DFT results

PbSiGe2 [P3m1], +3% biaxial strain in the (0001) plane, other dimensions held | PET-OMAD-S (machine-learned potential) | strain energy per atom 16.88 meV/atom | mean in-plane normal stress in the tension-positive convention 3.186 GPa